Formula; Space group; System; Theory; Calculated energy gap between occupied and unoccupied states [eV]
Ga5Al2Sb7; Imm2; neutral Sb vacancy (site 4 of 4), 28-atom cell; AM05; 0.000
hexagonal Na₃P; -; silicon replacing phosphorus, 1 out of 6; PBE; 0.000